PBEsol+D3(BJ) gives CaMgO6 (C2, no. 5) (remark: doubtful: it includes the strain energy of another functional's geometry) a mixing enthalpy with respect to Aea2 CaO3 and Aea2 MgO3 of -13.50 meV atom⁻¹.